We ran r2SCAN+D3(BJ) on C$_{12}$H$_{12}$Br$_{4}$CuN$_{2}$ (P$\bar{1}$) (at p = 8 GPa) and found that its electronic DOS in a window of about ±0.4 eV centered on the Fermi energy is 0.076 states/eV per atom.

When TiNb$_{2}$MoS$_{8}$ (Imm2) (at p = 1.5 GPa) is calculated with TM, the electronic DOS in a window of about ±0.4 eV centered on the Fermi energy is 0.634 states/eV per atom.

When Ba3Au2Zn2P4 (P-3m1) (-2% biaxial strain in the (0001) plane) is calculated with optB88-vdW, the electronic DOS in a window of about ±0.4 eV centered on the Fermi energy is 0.181 states/eV per atom.

When Pd$_{5}$Cu$_{3}$ (C2/m) is calculated with r2SCAN, the electronic DOS in a window of about ±0.4 eV centered on the Fermi energy is 1.144 states/eV per atom and the relative energy vs. the P4/mmm polymorph is 74.05 meV per atom.

We ran rVV10 on C$_{10}$H$_{4}$Bi$_{2}$S$_{2}$ (P2$_{1}$/c) (biaxial ε$_{∥}$ = +1%, (001) plane) and found that its electronic DOS in a window of about ±0.4 eV centered on the Fermi energy is 0.111 states/eV per atom, its strain-induced change in total energy is 0.563 meV per atom and its average in-plane stress (tensile positive) is 0.624 GPa.

We ran v2-sregTM on Cu$_{2}$ZnO$_{4}$ (Fd$\bar{3}$m) and found that its electronic DOS in a window of about ±0.4 eV centered on the Fermi energy is 0.282 states/eV per atom, its spin polarisation near the Fermi level is 56.09 % and its highest spin moment of any atom is 0.952 μ_B.

When TaMoCo$_{4}$ (P$\bar{3}$m1) is calculated with PBEsol (remark: doubtful: two programs disagree under PBEsol), the electronic DOS in a window of about ±0.4 eV centered on the Fermi energy is 1.496 states/eV per atom and the highest spin moment of any atom is 0.249 μ_B.

When MgLa$_{2}$Co$_{2}$ (Cmmm) (FM) is calculated with PBEsol, the electronic DOS in a window of about ±0.4 eV centered on the Fermi energy is 1.133 states/eV per atom, the spin polarisation near the Fermi level is -23.50 % and the highest spin moment of any atom is 0.845 μ_B.

When Fe6CoSi7 (P4/mmm) is calculated with r2SCAN, the electronic DOS in a window of about ±0.4 eV centered on the Fermi energy is 0.360 states/eV per atom, the spin polarisation near the Fermi level is 21.73 % and the highest spin moment of any atom is 0.904 μ_B.

When TaVB$_{4}$ (Pmma) is calculated with r2SCAN, the electronic DOS in a window of about ±0.4 eV centered on the Fermi energy is 0.384 states/eV per atom, the Voigt–Reuss–Hill shear modulus is 227.9 GPa, the polycrystalline Young's modulus (Hill) is 546.5 GPa, the Poisson's ratio (Hill) is 0.199, the longitudinal acoustic velocity (polycrystalline average) is 8.233 km s⁻¹ and the polycrystalline transverse sound velocity is 5.046 km s⁻¹.

When UVC$_{2}$ (Pnma) ([001] axis strained uniaxially by +2.25%) is calculated with HSE06, the electronic DOS in a window of about ±0.4 eV centered on the Fermi energy is 0.556 states/eV per atom.

When AlPd$_{3}$ (Pm$\bar{3}$m) is calculated with PBEsol, the electronic DOS in a window of about ±0.4 eV centered on the Fermi energy is 0.723 states/eV per atom.

We ran LAK on NbSe2 (Pa-3) and found that its electronic DOS in a window of about ±0.4 eV centered on the Fermi energy is 1.007 states/eV per atom.

We ran r2SCAN on In$_{5}$BP$_{6}$ (C2/m) and found that its electronic DOS in a window of about ±0.4 eV centered on the Fermi energy is 0.288 states/eV per atom.

When Zr8Zn4InGa3 (Immm) (-4.5% biaxial strain in the (010) plane, other dimensions held) is calculated with PBEsol, the electronic DOS in a window of about ±0.4 eV centered on the Fermi energy is 0.647 states/eV per atom, the strain-induced change in total energy is 63.12 meV per atom and the average in-plane stress (tensile positive) is -13.36 GPa.

We ran SG4 on Ta$_{3}$NbMo$_{2}$ (I4/mmm) ((001) in-plane biaxial strain of +1%, no out-of-plane cell relaxation) and found that its electronic DOS in a window of about ±0.4 eV centered on the Fermi energy is 1.006 states/eV per atom, its strain-induced change in total energy is 4.667 meV per atom and its average in-plane stress (tensile positive) is 4.862 GPa.

When AuCu3-type YTl3 (Pm-3m) (on the lattice of UTl3) is calculated with r2SCAN-L, the electronic DOS in a window of about ±0.4 eV centered on the Fermi energy is 0.507 states/eV per atom.

When In$_{7}$AlSb$_{8}$ (Pmm2) ([001] axis strained uniaxially by -4.5%) is calculated with r2SCAN-L (remark: doubtful: the cells may differ in a second way, such as a distortion that only some of them made, so their differences needn't come from the stated change), the electronic DOS in a window of about ±0.4 eV centered on the Fermi energy is 0.400 states/eV per atom.

We ran MS2 on Nb4O5 (P42/nmc) (+2.4% biaxial strain in the (100) plane) and found that its electronic DOS in a window of about ±0.4 eV centered on the Fermi energy is 0.352 states/eV per atom.

We ran PBEsol on Cr$_{5}$Ge$_{3}$C (P6$_{3}$/mcm) (uniaxially strained by -3.6% along [0001], zero transverse strain) and found that its electronic DOS in a window of about ±0.4 eV centered on the Fermi energy is 1.050 states/eV per atom, its highest spin moment of any atom is 0.009 μ_B, its stress along the uniaxial loading direction (positive for tension) is -10.40 GPa and its spin polarisation near the Fermi level is -0.61 %.

We ran HSE06 on NbMoCu$_{2}$Al$_{4}$ (C222) and found that its electronic DOS in a window of about ±0.4 eV centered on the Fermi energy is 0.420 states/eV per atom.

We ran r2SCAN on Lu4Sb2BiAs (R-3m) (R-3m order with 20% unlike pairs) and found that its electronic DOS in a window of about ±0.4 eV centered on the Fermi energy is 0.131 states/eV per atom and its relative energy taking the R$\bar{3}$m atomic ordering with 40% unlike-species pairs as zero is -0.077 meV per atom.

When monoclinic Ta2VTiHfC5 (#6) ((001)-plane biaxial strain: +2.4%) is calculated with WC, the electronic DOS in a window of about ±0.4 eV centered on the Fermi energy is 0.337 states/eV per atom.

We ran r2SCAN on MnGeN$_{2}$ (manganese germanium nitride) (R$\bar{3}$m) (remark: not the ground state) and found that its electronic DOS in a window of about ±0.4 eV centered on the Fermi energy is 0.210 states/eV per atom and its highest spin moment of any atom is 2.861 μ_B. Experimentally, MnGeN2 (phase not stated) has an ordered moment of 4.8 μB (for Mn, 4.2 K).